First-principles data

We ran TASK on GdKTe2 (space group R-3m) (+1.6% uniaxial strain along [0001]) and found that its net spin moment is 1.75 μB/atom.
We ran PBEsol+SOC on FeNaO3 (space group R-3c) (remark: not the ground state) and found that its net spin moment is 0.00 μB/atom.
We ran PBEsol+SOC on Fe2Si (space group P-3m1) (-0.5% biaxial strain in the (0001) plane) and found that its net spin moment is 0.67 μB/atom.
We ran DFT-LDA on Al2GeMn2Si (space group Imma) and found that its net spin moment is 0.61 μB/atom.
We ran B1WC on MnS2Zn (space group P-4m2) (on the lattice of MnZnSe2) and found that its net spin moment is 0.00 μB/atom.
When CsOsF6 (space group R-3m) is calculated with HISS, the net spin moment is 0.38 μB/atom.
We ran DFT-LDA on AlGa2Mn3 (space group Cmmm) (+4.5% shear strain between [010] and [001]) and found that its net spin moment is 1.20 μB/atom.
We ran r2SCAN+rVV10 on GeMn2Se4 (space group Cmmm) (remark: not the ground state) and found that its net spin moment is 0.00 μB/atom.